Task: estimate the DD-PBE0 on HSE06 geometries result for the Li–Si complex (Li_Ga–Si_Ga) in GaN (charge 0, spin 1/2, about Cs symmetry, nucleus: Ga with 4 N at 1.93 to 1.96 Å, 1.94 Å from the atom with the most spin, mean of 2 alike).
Answer: quadrupole coupling eQVzz/h of ⁶⁹Ga 15.0 MHz and net spin on the atom (in its Voronoi cell) -0.006 electrons

Q: What does LAK on r2SCAN geometries give for tin-doped c-SrTiO3 (Pm-3m) (Sn on 12.5% of Ti sites, 2.1×10²¹ Sn atoms per cm³) (periodically repeated neutral dopants, lattice constants fixed at the undoped r2SCAN values, no SOC) (remark: not checked against measurements; forms that distort the whole host were lower)?
A: The dopant scattering potential for electrons (rms matrix element times cell volume, between states 0.80 Å⁻¹ apart and 0.09 eV from the band edge) is 140 eV Å³.

Q: What does r2SCAN on HSE06 geometries give for the C–S complex (C_Si–S_O) in alpha-quartz SiO2 (charge +1, spin 1/2, about C1 symmetry, nucleus: O with 2 Si at 1.61 Å, 2.88 Å from the atom with the most spin)?
A: The quadrupole coupling eQVzz/h of ¹⁷O is -4.54 MHz and the net spin on the atom (in its Voronoi cell) is 0.038 electrons.

Q: What does DFT (r2SCAN) give for Ga on Pd's site in amorphous Pd80Si20 (mean over sites) (remark: not checked against measurements; a learned potential made the glass)?
A: The substitution energy (against bulk Ga and bulk Pd) is -0.26 eV.

Task: estimate the hybrid DFT (HSE06) result for a C vacancy near the interface of nitrided SiO2 on the polar faces of 4H-SiC (6.4 Å into the 4H-SiC from interface 1, the Si face, (0001), of 4H-SiC against nitrided SiO2, at a site bonded to 4 Si) (remark: one site in one model; this method missed its lab check).
Answer: transition level above valence band of amorphous SiO2 (+1/0) 3.99 eV, transition level below conduction band of amorphous SiO2 (+1/0) 3.48 eV, transition level above valence band of 4H-SiC (0/-1) 2.74 eV, transition level below conduction band of 4H-SiC (0/-1) 0.39 eV, transition level above valence band of amorphous SiO2 (0/-1) 5.23 eV and transition level below conduction band of amorphous SiO2 (0/-1) 2.25 eV

Task: estimate the r2SCAN on r2SCAN+rVV10 geometries result for reacted Sn(NMe2)4 (turned into C8H25N4Sn (with H from the slab, on Hf and N)) on aminated monoclinic HfO2(001), with 3.8 bridging NH2 and 3.8 bridging OH per nm² (coverage 0.95 per nm²) (remark: the surface is metastable, as it has a lower form; other products may be lower).
Answer: shift of the vacuum level by the adsorbate (relative to the adsorbate-free surface) -0.05 eV

Task: estimate the harmonic transition-state theory on optB88-vdW//rev-vdW-DF2 result for the reaction Ru(CH2CHCHCH2)(PhEt)* → Ru(CH2CHCHCH)(PhEt)* + H* on Ru(10-15) precovered with 11.8 H per nm² (1.69 nm² cell, PhEt: ethylbenzene) (remark: the same calculation in rev-vdW-DF2 missed its lab check on clean surfaces' barriers; the barrier may be too low, as DFT didn't follow the whole path; may be too fast, as any rise to the separated fragments isn't counted).
Answer: log10 of the reaction probability per collision from the gas (300 °C, if the layer doesn't block it) 0.0

Q: What does ωB97X-D3(BJ) give for Sc(N(CH3)2)3 + SiH4 → Sc(N(CH3)2)2(SiH3) + HN(CH3)2 (silylation, gas phase)?
A: The activation entropy at 298 K and 1 bar (from separated reactants, singlet path) is -125.5 J/(mol K) and the zero-point contribution to the activation enthalpy (from separated reactants, singlet path) is -1.0 kJ/mol.

Q: What does LAK on r2SCAN geometries give for ZnO (P63mc) with Mo on 6.25% of the Zn sites (2.6×10²¹ cm⁻³) (periodic array of neutral dopants, at the undoped r2SCAN lattice, site symmetry m, no spin-orbit coupling) (remark: the same calculation in HSE06 missed its lab check; another form is close in energy, and other methods may prefer it)?
A: The optical effective mass along c (undoped host with as many electrons in rigid bands) is 0.567 m_e and the optical effective mass perpendicular to c (undoped host with as many electrons in rigid bands) is 0.586 m_e.

Task: estimate the r2SCAN+rVV10 result for a bilayer of GaSe-type Ga2SeTe (Te-Ga-Ga-Se from the bottom) on SnSe2 with its upper layer shifted 1/6 of the cell's long diagonal from AbC CaaC stacking (letters from the bottom, anions uppercase, strained to a common lattice, AbC AbbA reached at 1/3) (remark: not checked against measurements; rough, as the gap is nearly or fully closed).
Answer: energy relative to AbC AbbA stacking 52.30 meV per unit cell, interlayer spacing between the facing atomic planes 3.764 Å and electrostatic potential step (vacuum above minus below) -134.3 mV

Q: What does HSE06 on r2SCAN geometries give for an In atom (bonded to 5 O; 2.89 Å from the defect) at an O vacancy holding two H (charge 0; as two H on metals; the missing O was bonded to 3 In; nearest metals In at 2.1 Å, In at 2.2 Å, In at 2.2 Å, In at 3.0 Å and In at 3.4 Å) in amorphous oxide with a metal composition of In:Ga:Zn = 4:1:1 (remark: such values missed their lab check, which had only other elements; a learned potential made the glass)?
A: The quadrupole coupling C_Q of ¹¹⁵In is -155 MHz.

Task: estimate the hybrid DFT (HSE06) result for amorphous Ga2O3 containing an O_i defect (at a site where it relaxes in charge state 0 to a peroxide ion, with O–Ga bonds of 1.95 and 1.97 Å on one O and 1.91 and 2.03 Å on the other) (remark: a learned potential made the glass; not checked against measurements, and a related check on crystals missed; a single hole may be bound too weakly; one site in one model; includes a lasting rearrangement of the glass).
Answer: effective correlation energy U -0.70 eV

Task: estimate the HISS result for As on Si's site with added H near the interface of SiO2 on Si0.75Ge0.25(001) strained to Si (depth in Si0.75Ge0.25 = 3.5 Å, relative to interface 1) (remark: one site in one model; shallow levels aren't counted; the passivant doesn't stay bonded at the defect; its depth differs with its charge).
Answer: stable charge with the Fermi level at the VBM of Si0.75Ge0.25 1 e and stable charge with the Fermi level at the CBM of Si0.75Ge0.25 0.00 e

Q: What does harmonic transition-state theory on r2SCAN+rVV10//rev-vdW-DF2 give for CH3OH(a) → CH3(a) + OH(a) on Mo(321) precovered with 1.2 × 10¹⁴ C6H6/cm² (periodic surface cell of 1.67 square nanometres) (remark: the same calculation in rev-vdW-DF2 missed its lab check on clean surfaces' barriers)?
A: The log10 of the forward rate constant in s⁻¹ (200 °C) is 6.9, the log10 of the forward rate constant in s⁻¹ (300 °C) is 8.1, the log10 of the forward rate constant in s⁻¹ (400 °C) is 9.0 and the log10 of the backward rate constant in s⁻¹ (300 °C, per site at unit coverages) is -14.7.

Q: What does G0W0@ωB97X-D3(BJ)//ωB97X-D3(BJ) give for gaseous NsBu2 (name: di-sec-butylaminyl radical) (remark: not checked against measurements)?
A: The binding energy of occupied level 25 (counted from the highest, with levels of like energy grouped) is 27.4 eV and the binding energy of occupied level 26 (counted from the highest, with levels of like energy grouped) is 28.1 eV.

Task: estimate the rev-vdW-DF2 result for SiH3SiH2 adsorbed on Ni-terminated δ-Ni2Si(100) (axes b < a < c) precovered with 22.9 Ni per nm² (periodic surface cell of 1.05 square nanometres) (remark: this method missed its lab check on clean surfaces; a pose with a barely broken bond is lower; an adsorbed state may be short-lived).
Answer: formation energy (against SiH4(g) and H2(g)) -2.90 eV